DFT results

Crystal & Symmetry & Case & Functional & Result \\
\hline
FeCoPt₂ & I4/mmm & (1 0 0) face, 5.7 Å film & PBEsol & WF 5.1 eV \\
Al₃PSb₂ & P3m1 & Si_P (site 2 of 2), 1 in 8 & BEEF-vdW & substitution energy E_sub 1.5 eV \\